[r2SCAN meta-GGA] hexagonal Mg₃BN₃, (112̄0) face: surface energy σ = 1.2 J/m^2
[r2SCAN meta-GGA] MnSn₂O₅ (P1̄, No. 2), (101̄) face: surface energy σ = 1.3 J/m^2
[r2SCAN+rVV10] In6AlAs7 (R3), (01-12) surface: surface energy σ = 0.8 J/m^2
[r2SCAN meta-GGA] CuMg₂InS₄ (I4̄2m, No. 121), (110) face: surface energy σ = 0.6 J/m^2
[r2SCAN meta-GGA] Ta₂WS₆ (Cm, No. 8), (001) face: surface energy σ = 0.0 J/m^2
[r2SCAN meta-GGA] Ca2Al6O11 (Pnnm), (101) surface: surface energy σ = 1.8 J/m^2
[r2SCAN meta-GGA] CuGa₂O₂(PO₄) (C2/c, No. 15), (010) face: surface energy σ = 0.6 J/m^2
[r2SCAN meta-GGA] CsSr₃Zn₃Si₂₀ (P4₂/mmc, No. 131), (211) face: surface energy σ = 0.9 J/m^2
[r2SCAN meta-GGA] Na₃LiSn₂O₆ (C2/m, No. 12), (021) face: surface energy σ = 1.1 J/m^2
[r2SCAN meta-GGA] Co₂NiPt₃ (P3̄m1, No. 164), (0001) face: surface energy σ = 1.2 J/m^2
[r2SCAN meta-GGA] La2Pb5Sn3 (P4/mmm), (001) surface: surface energy σ = 0.3 J/m^2
[r2SCAN meta-GGA] Ga2S3 (I41/amd), (211) surface: surface energy σ = 0.3 J/m^2
[r2SCAN+rVV10] LiInI2 (I-42d), (112) surface (remark: perhaps lowered by a distortion): surface energy σ = 0.2 J/m^2
[r2SCAN meta-GGA] NaHfTaV₂Ge₂O (P4/nmm, No. 129), (201) face (remark: perhaps lowered by a distortion): surface energy σ = 1.9 J/m^2
[r2SCAN+rVV10] BaPb2As2 (R-3m), (0001) surface: surface energy σ = 0.2 J/m^2
[r2SCAN meta-GGA] BiAsO₃ (P1̄, No. 2), (011̄) face: surface energy σ = 0.3 J/m^2
[r2SCAN meta-GGA] NaZr₅N₇ (Cmcm, No. 63), (001) face: surface energy σ = 1.5 J/m^2
[r2SCAN meta-GGA] Rb₂LiLaH₆ (Fm3̄m, No. 225), (111) face: surface energy σ = 0.2 J/m^2
[r2SCAN meta-GGA] langbeinite-type Cs₂Mg₂Mo₃O₁₂, (110) face (remark: perhaps lowered by a distortion): surface energy σ = 0.5 J/m^2
[r2SCAN+rVV10] CuHgAlTe₃ (C222, No. 21), (011) face: surface energy σ = 0.4 J/m^2
[r2SCAN meta-GGA] SrBeGeO₄ (Cc, No. 9), (111) face: surface energy σ = 1.3 J/m^2
[r2SCAN+rVV10] Cs₂SrMgF₆ (Pm3̄m, No. 221), (310) face: surface energy σ = 0.6 J/m^2
[r2SCAN meta-GGA] BaCuAl (P2₁3, No. 198), (201) face: surface energy σ = 0.8 J/m^2
[r2SCAN meta-GGA] Sr₃Zr₂O₆ (Cmc2₁, No. 36), (311) face (remark: may be polar): surface energy σ = 0.9 J/m^2